Relaxed structures from a DFT study of these cases:
- N on C's site with added H near the interface of nitrided SiO2 on the polar faces of 4H-SiC
- N on C's site near the interface of nitrided SiO2 on the polar faces of 4H-SiC

They can include metastable forms and reference structures, such as a clean host or a free molecule. Learned potentials proposed many of the starting structures, and made any amorphous part.

A periodic cell (C82H4N14O62Si122), relaxed in HSE06:
284
Lattice="11.0972 0 0 -0.4268 11.089 0 -0.4669 -0.38 26.8402" pbc="T T T"
C 7.989 0.698 0.561
C 2.032 2.059 0.729
C 3.288 7.291 0.707
C 0.205 7.942 0.696
C 10.13 2.937 0.82
C 6.337 6.516 0.767
N 5.007 1.375 0.949
C 1.215 5.057 0.886
N 8.374 8.784 0.912
N 5.406 9.564 0.893
N 10.545 10.968 0.92
N 7.096 3.607 0.994
N 4.194 4.283 0.997
N 9.248 5.822 1.032
N 2.451 10.247 0.964
Si 9.731 1.131 1.329
Si 5.027 7.853 1.308
Si 10.046 9.285 1.316
Si 7.104 10.005 1.278
Si 1.578 0.322 1.379
Si 6.682 1.901 1.371
Si 3.761 2.587 1.386
Si 0.767 3.33 1.445
Si 2.946 5.515 1.445
Si 8.046 7.075 1.425
Si 1.992 8.548 1.351
Si 4.139 10.756 1.387
Si 8.775 4.135 1.454
Si 5.843 4.776 1.457
Si -0.161 6.247 1.487
C 9.684 1.131 3.229
C 4.992 7.771 3.218
C 1.991 8.495 3.245
C 10.126 9.236 3.225
C 7.129 10.027 3.202
C 1.578 0.377 3.265
C 6.711 1.855 3.258
C 3.713 2.59 3.277
C 0.747 3.332 3.309
C 8.831 4.086 3.317
C 5.855 4.827 3.32
C 2.882 5.563 3.311
C -0.121 6.286 3.336
C 7.977 7.055 3.296
C 4.142 10.731 3.269
Si 6.277 0.139 3.892
Si 3.286 0.868 3.906
Si 0.3 1.602 3.898
Si 8.407 2.35 3.903
Si 5.427 3.088 3.913
Si 2.454 3.829 3.929
Si 10.547 4.558 3.936
Si 7.556 5.327 3.937
Si 4.582 6.062 3.922
Si 1.59 6.785 3.923
Si 9.688 7.536 3.92
Si 6.697 8.296 3.877
Si 3.708 9.004 3.879
Si 0.722 9.737 3.887
Si 8.838 10.484 3.859
C 6.278 0.137 5.788
C 3.29 0.872 5.796
C 0.3 1.605 5.787
C 8.411 2.349 5.792
C 5.431 3.091 5.799
C 2.447 3.834 5.81
C 10.548 4.565 5.812
C 7.556 5.323 5.814
C 4.579 6.062 5.806
C 1.586 6.789 5.809
C 9.686 7.535 5.803
C 6.692 8.281 5.783
C 3.709 9.002 5.783
C 0.726 9.734 5.782
C 8.836 10.477 5.763
Si 1.581 0.368 6.405
Si 9.689 1.107 6.399
Si 6.707 1.858 6.422
Si 3.726 2.599 6.419
Si 0.735 3.332 6.416
Si 8.832 4.082 6.413
Si 5.85 4.822 6.429
Si 2.875 5.564 6.427
Si -0.13 6.3 6.415
Si 7.976 7.048 6.426
Si 4.99 7.783 6.429
Si 2.006 8.512 6.429
Si 10.117 9.255 6.419
Si 7.129 9.997 6.412
Si 4.144 10.729 6.413
C 1.585 0.362 8.283
C 9.688 1.103 8.274
C 6.706 1.862 8.31
C 3.731 2.603 8.296
C 0.735 3.333 8.296
C 8.825 4.087 8.284
C 5.845 4.82 8.316
C 2.875 5.566 8.307
C -0.136 6.304 8.288
C 7.977 7.043 8.317
C 4.985 7.777 8.321
C 2.002 8.513 8.325
C 10.118 9.257 8.312
C 7.127 9.994 8.304
C 4.146 10.729 8.303
Si -0.119 -0.105 8.938
Si 7.986 0.628 8.935
Si 4.997 1.367 8.938
Si 2.033 2.074 8.896
Si 10.091 2.835 8.868
Si 7.129 3.592 8.938
Si 1.16 5.091 8.892
Si 9.265 5.803 8.933
Si 6.267 6.546 8.947
Si 8.411 8.771 8.945
Si 5.421 9.496 8.945
Si 2.441 10.238 8.945
Si 4.14 4.327 8.953
Si 3.276 7.287 8.976
Si 0.29 8.015 8.951
C 10.081 2.835 10.717
C -0.123 -0.09 10.831
C 7.984 0.634 10.832
C 4.993 1.372 10.834
C 2.039 2.055 10.752
C 7.135 3.598 10.832
C 1.161 5.099 10.753
C 9.264 5.798 10.836
C 6.265 6.544 10.841
C 8.413 8.779 10.832
C 5.417 9.484 10.845
C 2.463 10.244 10.837
C 4.14 4.331 10.861
C 3.247 7.295 10.895
C 0.263 7.99 10.853
Si 0.733 3.321 11.144
Si 9.707 1.142 11.435
Si 6.697 1.873 11.437
Si 8.863 4.063 11.435
Si 7.984 7.051 11.43
Si 7.121 9.996 11.449
Si 4.149 10.73 11.446
Si 1.586 0.354 11.523
Si 3.692 2.596 11.459
Si 5.859 4.821 11.476
Si 2.836 5.548 11.484
Si -0.125 6.267 11.477
Si 4.972 7.753 11.482
Si 1.921 8.564 11.51
Si 10.13 9.284 11.487
H 0.815 9.72 12.243
C 0.729 3.328 12.87
C 9.722 1.168 13.338
C 6.674 1.879 13.308
C 7.985 7.049 13.295
C 7.091 10.008 13.337
C 4.108 10.694 13.345
C 3.687 2.613 13.371
C 8.902 4.052 13.356
C 5.903 4.826 13.392
C 2.826 5.499 13.425
C -0.119 6.273 13.437
C 4.961 7.71 13.408
N 2.034 8.401 13.409
C 10.049 9.295 13.397
C 1.595 0.452 13.519
Si 6.24 0.155 13.942
Si 0.352 1.846 13.905
Si 8.402 2.355 13.922
Si 2.206 3.727 13.883
Si -0.373 4.385 13.895
Si 7.659 5.327 13.922
Si 3.706 8.963 13.925
Si 0.697 9.741 13.922
Si 8.782 10.552 13.95
Si 3.323 0.897 14.013
Si 5.417 3.124 13.988
Si 9.652 7.581 13.956
Si 6.696 8.262 13.962
Si 4.555 5.949 14.054
Si 1.575 6.688 14.099
C 0.727 3.316 15.185
H 6.699 8.254 15.442
O 7.956 5.453 15.535
O 3.462 8.927 15.522
O 3.639 0.97 15.633
O 8.377 2.194 15.561
O 8.528 10.741 15.582
N 6.287 0.413 15.684
O 4.55 5.673 15.694
N 9.489 7.771 15.666
N 0.735 9.388 15.704
N 5.371 3.106 15.751
N 1.647 6.788 15.855
Si 7.906 0.761 16.186
Si 5.051 1.471 16.292
H 0.712 3.296 16.273
Si 2.105 8.448 16.271
Si 8.984 6.321 16.431
Si -0.606 8.785 16.642
Si 5.016 4.496 16.734
O 10.36 5.452 16.699
Si 0.609 6.263 17.17
O 6.127 5.178 17.709
O 0.051 7.706 17.68
O 7.894 0.882 17.764
O 3.929 3.937 17.843
O 8.226 6.767 17.755
O 2.571 8.487 17.792
O 9.84 9.729 17.782
O 4.897 1.522 17.907
Si 6.879 6.346 18.527
O 1.153 5.673 18.6
O 5.963 7.671 18.698
O 0.274 0.69 18.84
Si 4 2.592 18.758
O 2.514 2.007 18.971
Si 10.028 10.483 19.194
Si 7.621 0.369 19.259
Si 2.455 8.879 19.339
O 6.017 10.337 19.305
O 2.065 10.445 19.385
Si 1.715 0.765 19.579
Si 5.526 8.84 19.731
O 8.567 10.79 19.733
O 7.443 5.805 19.933
Si 0.68 6.389 20.02
O 3.935 8.777 19.96
O 7.435 1.705 20.141
O 10.142 6.211 20.115
O 1.42 7.852 20.06
O 4.628 2.788 20.224
O -0.371 9.839 20.549
Si 8.809 5.505 20.747
O 8.932 3.877 20.843
O 6.198 8.469 21.143
O 1.411 0.89 21.177
Si 7.928 2.696 21.332
O 1.192 5.689 21.392
Si 5.137 2.608 21.744
Si 0.209 10.694 21.826
O 6.558 3.376 21.883
O 7.614 10.419 22.149
O 5.451 1.073 22.172
O 8.575 6.1 22.22
O 8.653 1.834 22.499
Si 6.616 9.209 22.498
O 10.524 0.05 22.774
O 4.006 3.118 22.759
O 1.264 9.932 22.792
Si 8.97 0.327 23.003
Si 1.297 5.783 22.998
O 5.343 9.818 23.273
O 7.357 8.149 23.416
O 1.85 4.368 23.51
Si 7.739 6.598 23.488
O 2.34 6.921 23.462
Si 5.294 0.239 23.55
O 6.404 5.707 23.686
O -0.087 6.105 23.755
O 3.734 0.216 23.875
Si 3.193 3.665 24.031
Si 2.037 10.367 24.155
O 8.612 0.01 24.565
O 4.585 7.322 24.684
O 6.143 0.872 24.796
O 4.197 4.69 24.776
Si 5.293 5.871 24.837
O 8.648 6.538 24.802
Si 2.991 7.53 24.799
O 2.557 9.06 24.924
O 1.517 0.147 25.125
O 2.646 2.55 25.068
Si 10.129 6.047 25.111
O -0.046 2.171 25.231
O 8.282 2.357 25.366
Si 7.606 0.861 25.525
O 9.974 4.47 25.489
Si 1.432 1.663 25.691
Si 9.739 2.911 25.844
O 2.547 6.723 26.142
O -0.296 7.137 26.143
O 6.103 5.879 26.226
H 0.787 4.684 26.637

A periodic cell (C82H4N14O62Si122, charge -1, net moment 1 μB), relaxed in HSE06:
284
Lattice="11.0972 0 0 -0.4268 11.089 0 -0.4669 -0.38 26.8402" pbc="T T T"
C 7.993 0.707 0.555
C 2.034 2.069 0.729
C 3.288 7.298 0.715
C 0.203 7.954 0.704
C 10.132 2.946 0.819
C 6.338 6.524 0.77
N 5.01 1.385 0.945
C 1.216 5.067 0.884
N 8.377 8.792 0.909
N 5.408 9.572 0.889
N 10.547 10.976 0.918
N 7.099 3.617 0.992
N 4.197 4.293 0.995
N 9.251 5.832 1.029
N 2.452 10.256 0.962
Si 9.733 1.14 1.329
Si 5.029 7.86 1.31
Si 10.048 9.295 1.324
Si 7.107 10.013 1.277
Si 1.58 0.331 1.381
Si 6.686 1.91 1.37
Si 3.764 2.597 1.387
Si 0.768 3.34 1.446
Si 8.049 7.083 1.427
Si 1.993 8.557 1.356
Si 4.142 10.765 1.386
Si 8.778 4.144 1.457
Si 5.845 4.785 1.462
Si 2.948 5.523 1.45
Si -0.159 6.257 1.492
C 9.687 1.141 3.225
C 4.996 7.778 3.213
C 1.994 8.504 3.244
C 10.129 9.246 3.227
C 7.134 10.036 3.196
C 1.582 0.388 3.263
C 6.715 1.864 3.253
C 3.716 2.599 3.274
C 0.75 3.342 3.308
C 8.836 4.096 3.316
C 5.859 4.834 3.32
C 2.885 5.57 3.311
C -0.117 6.294 3.335
C 7.982 7.063 3.295
C 4.145 10.741 3.263
Si 6.282 0.147 3.888
Si 3.291 0.878 3.907
Si 0.303 1.613 3.901
Si 8.412 2.36 3.904
Si 5.429 3.095 3.916
Si 2.457 3.835 3.934
Si 10.551 4.568 3.943
Si 7.56 5.334 3.941
Si 4.585 6.069 3.924
Si 1.594 6.792 3.926
Si 9.693 7.544 3.923
Si 6.701 8.305 3.876
Si 3.714 9.012 3.876
Si 0.726 9.748 3.889
Si 8.841 10.496 3.861
C 6.285 0.144 5.777
C 3.296 0.881 5.792
C 0.305 1.617 5.785
C 8.418 2.359 5.787
C 5.434 3.096 5.797
C 2.45 3.84 5.811
C 10.554 4.576 5.814
C 7.561 5.328 5.813
C 4.58 6.067 5.803
C 1.592 6.796 5.806
C 9.694 7.543 5.801
C 6.698 8.289 5.774
C 3.719 9.009 5.77
C 0.734 9.747 5.778
C 8.842 10.492 5.758
Si 1.588 0.384 6.408
Si 9.696 1.123 6.407
Si 6.715 1.864 6.419
Si 3.729 2.605 6.429
Si 0.739 3.343 6.43
Si 8.84 4.088 6.423
Si 5.853 4.827 6.431
Si 2.875 5.567 6.435
Si -0.12 6.309 6.428
Si 7.982 7.056 6.423
Si 4.996 7.788 6.425
Si 2.018 8.519 6.42
Si 10.122 9.268 6.412
Si 7.135 10.007 6.409
Si 4.152 10.735 6.406
C 1.594 0.384 8.28
C 9.7 1.123 8.279
C 6.718 1.865 8.294
C 3.733 2.606 8.304
C 0.739 3.347 8.303
C 8.835 4.093 8.288
C 5.846 4.824 8.305
C 2.872 5.563 8.311
C -0.122 6.317 8.3
C 7.983 7.052 8.301
C 4.992 7.777 8.309
C 2.022 8.52 8.3
C 10.124 9.275 8.29
C 7.137 10.003 8.292
C 4.158 10.731 8.285
Si -0.109 -0.092 8.93
Si 8 0.638 8.937
Si 5.014 1.366 8.929
Si 2.027 2.1 8.925
Si 10.108 2.854 8.907
Si 7.131 3.596 8.936
Si 1.162 5.089 8.934
Si 9.268 5.815 8.937
Si 6.277 6.545 8.94
Si 0.307 8.048 8.929
Si 8.419 8.778 8.93
Si 5.431 9.496 8.935
Si 2.451 10.248 8.923
Si 4.144 4.332 8.966
Si 3.285 7.277 8.967
C -0.096 -0.082 10.819
C 8.011 0.637 10.826
C 5.022 1.353 10.806
C 2.029 2.097 10.793
C 10.096 2.857 10.758
C 7.132 3.6 10.803
C 1.146 5.106 10.805
C 9.273 5.826 10.814
C 6.277 6.536 10.822
C 0.308 8.075 10.811
C 8.423 8.784 10.812
C 5.431 9.471 10.824
C 2.461 10.242 10.798
C 4.137 4.329 10.864
C 3.267 7.26 10.879
Si 0.703 3.359 11.331
Si 6.725 1.879 11.437
Si 3.736 2.578 11.443
Si -0.12 6.357 11.44
Si 7.988 7.052 11.426
Si 2.005 8.535 11.446
Si 10.122 9.302 11.445
Si 7.134 10.001 11.44
Si 4.168 10.717 11.434
Si 1.62 0.375 11.465
Si 9.733 1.158 11.455
Si 8.854 4.09 11.471
Si 5.862 4.813 11.48
Si 4.988 7.732 11.469
Si 2.82 5.517 11.556
C 0.766 3.248 13.079
N 2.026 8.655 13.199
C 6.738 1.858 13.301
C 3.805 2.501 13.311
C 8.794 4.072 13.296
C -0.207 6.469 13.29
C 7.964 7.077 13.286
C 10.122 9.352 13.348
C 7.126 9.995 13.32
C 4.181 10.652 13.324
C 1.668 0.289 13.394
C 9.776 1.166 13.35
C 5.866 4.829 13.388
H 10.251 5.566 13.402
C 4.932 7.682 13.367
C 2.798 5.379 13.496
Si 3.65 8.932 13.833
Si 6.284 0.147 13.918
Si 0.496 1.642 13.907
Si 8.472 2.408 13.912
Si 2.36 3.504 13.93
Si 7.641 5.323 13.895
Si 9.634 7.666 13.91
Si 6.661 8.258 13.938
Si 8.815 10.574 13.922
Si 3.383 0.81 13.961
Si 5.476 3.094 13.96
Si 0.771 9.666 13.964
Si 4.503 5.929 14.058
Si 1.214 5.918 14.393
Si 0.016 3.96 14.702
C 1.276 2.647 15.339
H 6.655 8.264 15.419
O 3.42 8.738 15.43
O 7.889 5.481 15.524
O 3.682 0.878 15.589
O 8.398 2.201 15.556
N 9.506 7.761 15.645
O 8.555 10.736 15.559
N 6.32 0.398 15.666
N 5.363 3.084 15.731
O 4.556 5.677 15.709
N 0.772 9.288 15.696
N 1.537 6.621 15.973
Si 7.936 0.765 16.154
Si 2.101 8.263 16.222
Si 5.066 1.437 16.255
H 1.486 2.386 16.369
Si 8.903 6.347 16.423
Si -0.593 8.754 16.642
Si 5.013 4.476 16.715
O 10.201 5.451 16.911
Si 0.496 6.217 17.296
O 7.916 0.869 17.741
O 6.107 5.149 17.728
O 8.095 6.89 17.694
O -0.002 7.704 17.749
O 9.894 9.779 17.74
O 3.922 3.91 17.825
O 2.579 8.362 17.755
O 4.891 1.49 17.876
Si 6.815 6.368 18.507
Si 3.986 2.557 18.717
O 1.088 5.632 18.701
O 5.841 7.646 18.723
O 0.187 0.75 18.903
O 2.494 1.974 18.917
Si 7.603 0.341 19.217
O 1.944 10.403 19.212
Si 10.001 10.482 19.182
Si 2.405 8.854 19.265
O 5.974 10.339 19.264
Si 1.682 0.746 19.528
Si 5.455 8.86 19.718
O 8.516 10.7 19.702
O 7.43 5.852 19.909
O 3.864 8.857 19.952
O 7.434 1.671 20.12
Si 0.643 6.405 20.078
O 1.402 7.856 20.075
O 4.584 2.735 20.204
O 10.106 6.258 20.172
O -0.396 9.84 20.545
Si 8.771 5.513 20.737
O 8.893 3.881 20.796
O 1.487 0.831 21.15
O 6.132 8.509 21.135
Si 7.902 2.692 21.29
O 1.163 5.699 21.439
Si 5.105 2.599 21.72
O 6.525 3.371 21.832
Si 0.21 10.689 21.808
O 7.616 10.421 22.144
O 5.431 1.075 22.182
O 8.538 6.046 22.235
O 8.623 1.851 22.479
Si 6.602 9.221 22.484
O 10.525 0.105 22.735
O 3.985 3.134 22.742
O 1.229 9.92 22.813
Si 8.965 0.349 22.98
Si 1.278 5.792 23.035
O 5.353 9.829 23.3
O 7.346 8.14 23.377
O 1.828 4.374 23.545
Si 7.716 6.59 23.486
O 2.333 6.923 23.482
Si 5.285 0.246 23.562
O 6.379 5.705 23.692
O -0.106 6.128 23.779
O 3.722 0.208 23.88
Si 3.183 3.667 24.029
Si 2.019 10.367 24.161
O 8.613 0.031 24.547
O 4.577 7.328 24.703
O 6.137 0.887 24.802
O 4.184 4.691 24.779
Si 5.278 5.872 24.848
O 8.622 6.552 24.807
Si 2.983 7.538 24.815
O 2.545 9.066 24.937
O 1.503 0.153 25.129
O 2.652 2.54 25.061
Si 10.102 6.062 25.127
O -0.043 2.191 25.231
O 8.282 2.368 25.365
Si 7.607 0.871 25.52
O 9.958 4.483 25.492
Si 1.43 1.67 25.694
Si 9.737 2.921 25.847
O 6.097 5.876 26.23
O 2.536 6.728 26.152
O -0.315 7.153 26.151
H 0.788 4.696 26.635

A periodic cell (C82H4N14O62Si122, charge -2), relaxed in HSE06:
284
Lattice="11.0972 0 0 -0.4268 11.089 0 -0.4669 -0.38 26.8402" pbc="T T T"
C 7.989 0.707 0.553
C 2.029 2.069 0.727
C 3.283 7.299 0.716
C 0.198 7.954 0.704
C 10.128 2.946 0.818
C 6.333 6.523 0.77
N 5.004 1.385 0.942
C 1.211 5.067 0.882
N 8.373 8.792 0.907
N 5.403 9.572 0.887
N 10.543 10.976 0.916
N 7.094 3.617 0.989
N 4.192 4.292 0.993
N 9.246 5.832 1.026
N 2.447 10.255 0.959
Si 9.729 1.139 1.331
Si 5.024 7.86 1.312
Si 10.043 9.295 1.327
Si 7.102 10.012 1.278
Si 1.575 0.331 1.383
Si 6.68 1.91 1.371
Si 3.759 2.597 1.389
Si 0.764 3.34 1.448
Si 8.044 7.083 1.429
Si 1.987 8.557 1.359
Si 4.137 10.765 1.387
Si 8.773 4.144 1.458
Si 5.84 4.784 1.463
Si 2.942 5.522 1.451
Si -0.164 6.257 1.493
C 9.683 1.141 3.223
C 4.991 7.778 3.212
C 1.988 8.503 3.243
C 10.124 9.246 3.226
C 7.13 10.036 3.193
C 1.577 0.387 3.261
C 6.71 1.863 3.251
C 3.71 2.598 3.272
C 0.745 3.341 3.306
C 8.831 4.095 3.313
C 5.854 4.834 3.318
C 2.879 5.569 3.308
C -0.122 6.293 3.334
C 7.977 7.063 3.293
C 4.14 10.74 3.261
Si 6.277 0.146 3.889
Si 3.286 0.877 3.909
Si 0.299 1.613 3.905
Si 8.408 2.359 3.906
Si 5.424 3.094 3.917
Si 2.452 3.835 3.937
Si 10.547 4.567 3.946
Si 7.556 5.333 3.943
Si 4.579 6.068 3.926
Si 1.589 6.791 3.929
Si 9.689 7.544 3.927
Si 6.697 8.304 3.878
Si 3.709 9.011 3.879
Si 0.721 9.748 3.893
Si 8.837 10.496 3.864
C 6.28 0.141 5.771
C 3.291 0.879 5.79
C 0.301 1.617 5.784
C 8.414 2.357 5.784
C 5.429 3.095 5.793
C 2.446 3.838 5.81
C 10.55 4.574 5.813
C 7.557 5.327 5.81
C 4.573 6.067 5.8
C 1.587 6.794 5.804
C 9.69 7.542 5.8
C 6.693 8.288 5.772
C 3.713 9.007 5.769
C 0.73 9.746 5.778
C 8.838 10.49 5.757
Si 1.583 0.384 6.415
Si 9.692 1.122 6.412
Si 6.71 1.861 6.418
Si 3.724 2.603 6.435
Si 0.735 3.342 6.437
Si 8.836 4.087 6.428
Si 5.847 4.827 6.431
Si 2.869 5.566 6.442
Si -0.124 6.307 6.434
Si 7.977 7.055 6.427
Si 4.991 7.786 6.429
Si 2.012 8.517 6.427
Si 10.119 9.266 6.419
Si 7.131 10.005 6.412
Si 4.148 10.733 6.41
C 1.59 0.383 8.281
C 9.697 1.121 8.278
C 6.713 1.859 8.283
C 3.728 2.604 8.303
C 0.735 3.346 8.304
C 8.829 4.091 8.285
C 5.838 4.825 8.296
C 2.866 5.561 8.311
C -0.126 6.314 8.3
C 7.978 7.052 8.298
C 4.988 7.776 8.307
C 2.015 8.518 8.302
C 10.122 9.271 8.293
C 7.133 10.002 8.29
C 4.154 10.729 8.281
Si -0.113 -0.093 8.939
Si 7.997 0.638 8.942
Si 5.011 1.364 8.931
Si 2.021 2.102 8.939
Si 10.105 2.853 8.918
Si 7.119 3.591 8.928
Si 1.156 5.085 8.95
Si 9.263 5.814 8.941
Si 6.273 6.543 8.943
Si 0.302 8.041 8.943
Si 8.416 8.777 8.935
Si 5.428 9.495 8.939
Si 2.447 10.246 8.928
Si 4.14 4.331 8.971
Si 3.281 7.275 8.975
C -0.099 -0.084 10.821
C 8.012 0.638 10.825
C 5.022 1.348 10.8
C 2.023 2.099 10.803
C 10.091 2.861 10.762
C 7.111 3.593 10.774
C 1.143 5.101 10.815
C 9.268 5.829 10.807
C 6.274 6.535 10.82
C 0.303 8.062 10.824
C 8.421 8.785 10.81
C 5.431 9.47 10.822
C 2.459 10.238 10.796
C 4.133 4.329 10.86
C 3.265 7.258 10.878
Si 6.724 1.882 11.442
Si 3.74 2.578 11.445
Si 0.694 3.36 11.375
Si 7.987 7.05 11.429
Si 7.134 10.004 11.442
Si 4.166 10.717 11.438
Si 1.619 0.375 11.472
Si 9.736 1.165 11.469
Si 8.824 4.094 11.461
Si 5.859 4.808 11.484
Si -0.127 6.337 11.47
Si 4.987 7.731 11.472
Si 2.003 8.531 11.451
Si 10.121 9.298 11.453
Si 2.82 5.513 11.573
C 0.771 3.26 13.121
C 8.726 4.089 13.234
N 2.031 8.657 13.197
C 6.756 1.86 13.302
C 3.828 2.503 13.297
C -0.211 6.417 13.325
C 7.966 7.086 13.284
C 7.131 10.001 13.317
C 4.182 10.655 13.322
C 1.672 0.284 13.385
C 9.79 1.173 13.361
C 5.855 4.836 13.389
H 10.245 5.507 13.436
C 4.936 7.687 13.366
C 10.126 9.342 13.351
C 2.807 5.381 13.497
Si 3.653 8.935 13.832
Si 6.288 0.156 13.91
Si 0.521 1.656 13.929
Si 8.509 2.449 13.92
Si 5.488 3.094 13.946
Si 2.377 3.498 13.947
Si 7.636 5.325 13.874
Si 9.646 7.646 13.915
Si 6.665 8.264 13.934
Si 8.823 10.581 13.921
Si 3.38 0.824 13.959
Si 0.777 9.668 13.959
Si 4.497 5.93 14.05
Si 1.213 5.833 14.432
Si 0.031 3.878 14.876
C 1.444 2.578 15.33
H 6.657 8.274 15.415
O 3.422 8.728 15.429
O 7.889 5.491 15.512
O 3.703 0.848 15.586
O 8.371 2.215 15.561
O 8.56 10.742 15.559
N 6.325 0.389 15.664
N 5.362 3.079 15.727
O 4.558 5.681 15.709
N 9.513 7.766 15.653
N 0.778 9.296 15.696
N 1.529 6.622 15.991
Si 7.936 0.772 16.141
Si 5.072 1.432 16.244
Si 2.1 8.258 16.22
H 1.686 2.274 16.339
Si 8.882 6.362 16.425
Si -0.585 8.764 16.639
Si 5.008 4.471 16.701
O 10.153 5.502 17.014
Si 0.481 6.235 17.307
O 7.918 0.864 17.736
O 6.096 5.141 17.733
O 8.034 6.941 17.664
O 9.893 9.794 17.736
O 3.92 3.91 17.822
O 0.021 7.74 17.765
O 2.595 8.375 17.755
O 4.889 1.487 17.872
Si 6.79 6.377 18.493
Si 3.985 2.556 18.703
O 1.089 5.647 18.712
O 5.795 7.634 18.743
O 0.17 0.767 18.92
O 2.492 1.98 18.924
Si 7.6 0.341 19.205
O 1.921 10.41 19.204
Si 9.993 10.49 19.177
Si 2.397 8.864 19.259
O 5.971 10.337 19.264
Si 1.672 0.756 19.526
Si 5.436 8.866 19.72
O 8.508 10.7 19.707
O 7.432 5.867 19.89
O 3.847 8.889 19.969
O 7.427 1.67 20.115
Si 0.642 6.42 20.078
O 1.404 7.869 20.089
O 4.581 2.733 20.199
O 10.104 6.276 20.186
O -0.406 9.845 20.546
Si 8.766 5.522 20.722
O 8.885 3.889 20.787
O 6.117 8.515 21.139
O 1.486 0.833 21.153
Si 7.897 2.695 21.277
O 1.16 5.707 21.44
Si 5.101 2.599 21.71
O 6.521 3.372 21.828
Si 0.204 10.693 21.804
O 7.612 10.422 22.147
O 5.427 1.078 22.182
O 8.523 6.045 22.227
O 8.619 1.856 22.471
Si 6.595 9.224 22.483
O 10.522 0.11 22.736
O 3.984 3.136 22.74
O 1.221 9.922 22.814
Si 8.961 0.355 22.975
Si 1.273 5.796 23.033
O 5.351 9.834 23.308
O 7.337 8.141 23.377
O 1.824 4.378 23.543
Si 7.709 6.589 23.48
O 2.326 6.927 23.485
Si 5.281 0.251 23.561
O 6.37 5.706 23.691
O -0.111 6.129 23.78
O 3.717 0.212 23.878
Si 3.179 3.668 24.024
Si 2.014 10.37 24.158
O 8.608 0.04 24.544
O 4.571 7.33 24.702
O 6.132 0.894 24.802
O 4.177 4.692 24.777
Si 5.271 5.873 24.848
O 8.615 6.55 24.8
Si 2.977 7.541 24.816
O 2.543 9.071 24.934
O 1.499 0.155 25.128
O 2.646 2.542 25.056
Si 10.095 6.063 25.126
O -0.047 2.193 25.23
O 8.277 2.373 25.363
Si 7.602 0.875 25.52
O 9.953 4.483 25.49
Si 1.426 1.672 25.694
Si 9.732 2.923 25.849
O -0.324 7.155 26.149
O 6.091 5.877 26.228
O 2.53 6.731 26.151
H 0.783 4.695 26.633
